DFT results

## ZrGaAl in P-6m2
r²SCAN results
mean interband ε2 from 800 to 2500 nm: 32

## ZrV3S6 in P6322
r²SCAN results
nearest neighbours (V–S): 2.41 Å
nearest neighbours (Zr–S): 2.55 Å

## Au3In in I4/mmm
r²SCAN results
mean Bader charge (Au): -0.31 e
mean Bader charge (In): 0.93 e

## Sc6RuCu in I4/mmm
r²SCAN results
calculated band gap: 0.0 eV

## Mg8SnBi2 in C2/m
r²SCAN results
field gradient Vzz (Sn): 8.77 ×10²¹ V/m²
field gradient's asymmetry (Sn): 0.17
field gradient Vzz (Bi): -11.3 ×10²¹ V/m²
field gradient's asymmetry (Bi): 0.89
quadrupole coupling size (Bi): 115 MHz
highest NQR line (Bi): 17.9 MHz

## Ca3Zn4Ge2 in C2/m
r²SCAN results
elastic constant (C44): 49.5 GPa
elastic constant (C55): 31.1 GPa
elastic constant (C66): 48.8 GPa
elastic constant (C15): -24.0 GPa
elastic constant (C25): 2.3 GPa
elastic constant (C35): -19.6 GPa

## BaSi4O9 in P-6c2
r²SCAN results
shear modulus: 81.7 GPa
Young's modulus: 207 GPa
Poisson ratio: 0.27
density: 3.80 g/cm³
hydrostatic bulk modulus: 146 GPa
universal anisotropy index: 0.07

## Cs2As2O5 in P1
r²SCAN results
calculated least direct gap: 4.62 eV